First-principles data

We ran rev-vdW-DF2 on atomic F on the Cu(111) surface (the most weakly bound atom of an adsorbed layer of 9.9 F atoms/nm² (5 per cell), with the others left on the surface, most stable site) and found that its Δz of F from the topmost clean-surface atoms (positive outward) is 1.43 angstrom, its nearest-neighbor F–Cu distance is 2.00 angstrom, its r(F···F) to the closest other F in the layer is 2.72 angstrom and its Bader charge on F is -0.63 e.

When interstitial fluorine just below the Al/Sc-terminated (111) surface of Al3Sc (1.1 F atoms/nm², most stable site 2.15 to 4.3 Å deep) is calculated with rev-vdW-DF2, the Δz of F from the topmost clean-surface atoms (positive outward) is -3.22 angstrom, the nearest-neighbor F–Al distance is 1.96 angstrom, the nearest-neighbor F–Sc distance is 2.20 angstrom and the Bader charge on F is -1.11 e.

When substitutional F at a lattice site 0.8 Å below the stepped Ru(10-15) surface (F relaxes off the site) is calculated with rev-vdW-DF2 (remark: metastable, as the impurity lies lower away from the site), the Δz of F from the topmost clean-surface atoms (positive outward) is 0.40 angstrom, the Δr(F) relative to the lattice site is 2.17 angstrom, the nearest-neighbor F–Ru distance is 2.10 angstrom, the Bader charge on F is -0.65 e and the maximal displacement magnitude among host atoms is 0.09 angstrom.

We ran rev-vdW-DF2 on substitutional F on one Si site 5.6 Å below the Si-terminated ZrSi2(021) surface (axes c < a < b) and found that its Δz of F from the topmost clean-surface atoms (positive outward) is -5.38 angstrom, its Δr(F) relative to the lattice site is 0.59 angstrom, its nearest-neighbor F–Zr distance is 2.26 angstrom, its Bader charge on F is -0.84 e and its maximal displacement magnitude among host atoms is 0.34 angstrom.

When interstitial fluorine just below the silicon-terminated (111) surface of C54-phase TiSi2 (axes a < b < c, the most weakly bound atom of an adsorbed layer of 10.3 F atoms/nm² (7 per cell), with the others left on the surface, most stable site up to 2.15 Å deep) is calculated with rev-vdW-DF2 (remark: the clean surface is partly reconstructed; the layer reconstructs the surface, and other reconstructions may be lower), the Δz of F from the topmost clean-surface atoms (positive outward) is -2.69 angstrom, the nearest-neighbor F–Si distance is 1.87 angstrom, the nearest-neighbor F–Ti distance is 2.06 angstrom, the r(F···F) to the closest other F in the layer is 4.67 angstrom and the Bader charge on F is -0.92 e.

We ran rev-vdW-DF2 on fluorine replacing one silicon atom in the topmost atomic plane of the nickel/silicon-terminated (010) surface of NiSi (axes b < a < c, F relaxes off the site) (remark: metastable, as the impurity lies lower away from the site) and found that its Δz of F from the topmost clean-surface atoms (positive outward) is 1.14 angstrom, its Δr(F) relative to the lattice site is 1.60 angstrom, its nearest-neighbor F–Ni distance is 1.93 angstrom, its Bader charge on F is -0.66 e and its maximal displacement magnitude among host atoms is 0.11 angstrom.

We ran rev-vdW-DF2 on substitutional F on one Al site 1.1 Å below the Al-terminated Al3Ti(110) surface (F relaxes off the site) and found that its Δz of F from the topmost clean-surface atoms (positive outward) is 0.27 angstrom, its Δr(F) relative to the lattice site is 1.90 angstrom, its nearest-neighbor F–Al distance is 1.85 angstrom, its nearest-neighbor F–Ti distance is 2.07 angstrom, its Bader charge on F is -0.91 e and its maximal displacement magnitude among host atoms is 0.27 angstrom.

We ran rev-vdW-DF2 on F in place of one Si atom 0.5 Å below the Si-terminated tetragonal MoSi2(112) surface (F relaxes off the site) (remark: metastable, as a structure with a displaced host atom lies lower) and found that its Δz of F from the topmost clean-surface atoms (positive outward) is 0.77 angstrom, its Δr(F) relative to the lattice site is 1.96 angstrom, its nearest-neighbor F–Si distance is 1.71 angstrom, its Bader charge on F is -0.85 e and its maximal displacement magnitude among host atoms is 0.20 angstrom.

We ran rev-vdW-DF2 on the Ir(100) slab with a single F-for-Ir substitution at 1.8 Å depth (remark: the real surface reconstructs, unlike this one) and found that its Δz of F from the topmost clean-surface atoms (positive outward) is -2.36 angstrom, its Δr(F) relative to the lattice site is 0.58 angstrom, its nearest-neighbor F–Ir distance is 2.31 angstrom, its Bader charge on F is -0.63 e and its maximal displacement magnitude among host atoms is 0.12 angstrom.

When F_Co in CoSi2(110) (Co/Si-terminated, site depth 1.9 Å) (F relaxes off the site) is calculated with rev-vdW-DF2 (remark: metastable, as the impurity lies over 1 eV lower away from the site), the Δz of F from the topmost clean-surface atoms (positive outward) is -2.97 angstrom, the Δr(F) relative to the lattice site is 1.05 angstrom, the nearest-neighbor F–Si distance is 1.82 angstrom, the Bader charge on F is -0.99 e and the maximal displacement magnitude among host atoms is 0.26 angstrom.

When F in place of one Ru atom 4.3 Å below the Al-terminated RuAl(100) surface (F relaxes off the site) is calculated with rev-vdW-DF2, the Δz of F from the topmost clean-surface atoms (positive outward) is -4.30 angstrom, the Δr(F) relative to the lattice site is 0.88 angstrom, the nearest-neighbor F–Al distance is 2.00 angstrom, the Bader charge on F is -0.95 e and the maximal displacement magnitude among host atoms is 0.08 angstrom.